Calculated properties

C8Co2CuTi8 (P4/nmm)
functional: DFT (r2SCAN)
magnetic moment: 0.0 μB/atom

Be2GeON2 (P-4m2)
functional: PET-MAD, harmonic, on a structure that the potential relaxed and DFT didn't
lowest optical phonon at Γ (negative if imaginary) by a learned potential: 30 cm⁻¹
highest phonon at Γ without the LO shift by a learned potential: 963 cm⁻¹
lowest phonon among the waves that double the cell (negative if imaginary) by a learned potential: 15 cm⁻¹
most imaginary phonon (negative, or 0 if there is none) by a learned potential: 0 cm⁻¹
top of the phonon spectrum by a learned potential: 1000 cm⁻¹
mean phonon frequency by a learned potential: 565 cm⁻¹

Th2Co2In (P4/mbm), (201) surface, no spin
functional: DFT (r2SCAN)
work function: 3.2 eV

Mn4TiZr (R3m), double counting: fixed, bands: pbesol, kelvin: 600
functional: PBEsol+DMFT at 600 K with a fixed double counting, paramagnetic
paramagnet's gap by DMFT: 0.0 eV
mass enhancement by DMFT: 2.77
electronic heat capacity coefficient γ by DMFT, per formula unit: 92.8 mJ/(mol K²)
paramagnet's largest lasting local moment along one axis by DMFT: 1.55 μB
largest instantaneous local moment along one axis by DMFT: 2.58 μB

FeRu3 (Pm-3m)
functional: DFT (r2SCAN)
calculated band gap: 0.0 eV

Nb2O5 (Pbam), no spin
functional: DFT (r2SCAN)
density: 5.12 g/cm³
cohesive energy: 6.72 eV/atom
expt.: Nb2O5 (phase not stated): density = 4.46 g/cm³, cohesive energy = 6.85 eV per atom (atomization enthalpy at 298 K, from measured heats, thermochemical cycle)

HfMgN4Ta2 (Pmma), (0 1 1) slab
functional: DFT (r2SCAN)
work function: 3.5 eV

FeVO4 (I-4)
functional: r2SCAN+U
calculated band gap: 2.9 eV
expt.: FeVO4 (P-1): optical gap = 2.1 eV

santarosaite (B2CuO4), double counting: following, bands: r2scan, kelvin: 600
functional: r2SCAN+DMFT at 600 K, paramagnetic
paramagnet's largest lasting local moment along one axis by DMFT: 0.88 μB
largest instantaneous local moment along one axis by DMFT: 0.94 μB

O3Tl2Zr (P2_1/m), no spin
functional: DFT (r2SCAN)
calculated least direct gap: 2.20 eV

AgNi3Fe2O4(BO3)2 (Pbam)
functional: r2SCAN+U
largest atomic moment: 3.99 μB
magnetisation: 0.33 T
lead of parallel spins over the best other order: -45 meV per magnetic atom

Al2N (Pmn2_1)
functional: DFT (r2SCAN)
magnetic moment: 0.0 μB/atom

As8CoFe7Li8 (P-4m2)
functional: DFT (r2SCAN)
remark: the magnetic order is undecided
largest atomic moment: 2.86 μB
magnetisation: 0.00 T
size of the spin polarisation at Fermi level: 0.00 %

BaCu2N3Nb (Cm), no spin
functional: DFT (r2SCAN)
volume: 15 Å³/atom

Sc5C3As (Cmcm)
functional: DFT (r2SCAN)
density: 4.00 g/cm³
energy above competing phases: 13 meV/atom
cohesive energy: 5.95 eV/atom
states at Fermi level: 0.16 per eV per atom

BMn3 (P4_2/n)
functional: DFT (r2SCAN)
formation energy: -0.2 eV/atom

pyrochlore Ca2O7Sb2
functional: TASK
calculated band gap: 0.9 eV
expt.: Ca2O7Sb2 (Imma): band gap = 4.02 eV

NSbSc (Cmce)
functional: r2SCAN+rVV10
density: 5.53 g/cm³
energy above competing phases: 75 meV/atom
cohesive energy: 5.36 eV/atom
states at Fermi level: 0.07 per eV per atom

MoO7Si2 (P2_1)
functional: r2SCAN+rVV10
formation energy: -2.6 eV/atom

B3Nb5 (P2/m)
functional: DFT (r2SCAN)
formation energy: -0.6 eV/atom

CsAuGeS4 (P42/mnm)
functional: DFT (r2SCAN)
volume: 35 Å³/atom

Fe3Rh4Sc (Im-3m)
functional: DFT (r2SCAN)
volume: 14 Å³/atom

SiAs2Se5 (C2/m)
functional: r2SCAN+rVV10
density: 4.68 g/cm³
energy above competing phases: 29 meV/atom
cohesive energy: 3.30 eV/atom

Bi4PoSeTe4 (C2/m)
functional: rev-vdW-DF2
magnetic moment: 0.0 μB/atom